{"compound": "Fe15GaGe4(101) surface", "space_group": "P4/mmm, No. 123", "method": "r²SCAN", "surface energy per unit area [J/m^2]": 2.17}
{"compound": "ZrIn(101) surface", "space_group": "P4/mmm, No. 123", "method": "r²SCAN+rVV10", "surface energy per unit area [J/m^2]": 1.56}
{"compound": "HfMoZn4(331) surface", "space_group": "F-43m, No. 216", "method": "r²SCAN", "surface energy per unit area [J/m^2]": 2.04}
{"compound": "Na2GeS3(110) surface", "space_group": "P2_1/c, No. 14", "method": "r²SCAN+rVV10", "surface energy per unit area [J/m^2]": 0.39}